Computed values

1. HfTi$_{3}$S$_{4}$O$_{4}$ (Cmmm): SevenNet-l3i5 (machine-learned potential) energy of formation -1.99 eV/atom
2. W$_{2}$TiMoSe$_{8}$ (Pmm2): PBE+D3(BJ) energy of formation -0.67 eV/atom
3. Sr2HfSnO6 (I4/m): SevenNet-0 (machine-learned potential) energy of formation -2.85 eV/atom
4. ScAlInN$_{3}$ (Cc): vdW-DF-cx (remark: doubtful: it includes the strain energy of another functional's geometry) energy of formation -1.26 eV/atom
5. Sr$_{3}$Zr$_{2}$Nb$_{2}$O$_{12}$ (R$\bar{3}$m): DFT (PBEsol) energy of formation -3.15 eV/atom
6. WMoTe$_{4}$ (Pmn2$_{1}$), two-dimensional (2D) nanosheet, 1 ML: PBE+D3(BJ) energy of formation -0.05 eV/atom
7. NiSnAs$_{2}$ (R3m): PET-OMat-S (machine-learned potential) energy of formation -0.02 eV/atom
8. Sc$_{2}$Ge$_{2}$Se$_{5}$ (P$\bar{3}$m1), two-dimensional (2D) nanosheet, 1 ML: DFT-LDA (remark: doubtful: it includes the strain energy of another functional's geometry) energy of formation -1.04 eV/atom
9. 1T-SnSSe: DFT-LDA (remark: doubtful: it includes the strain energy of another functional's geometry) energy of formation -0.41 eV/atom
10. anti-NiAs-type NbN: DFT (PBE) energy of formation -1.11 eV/atom; vs expt.: NbN (phase not stated): formation enthalpy -235.1 kJ/mol (298 K)
11. Hf2GeSiO8 (I-4): DFT (PBEsol) energy of formation -2.92 eV/atom
12. Li2SrNb2O7 (Cmcm): MACE-MPA-0+D3(BJ) (machine-learned potential) energy of formation -2.82 eV/atom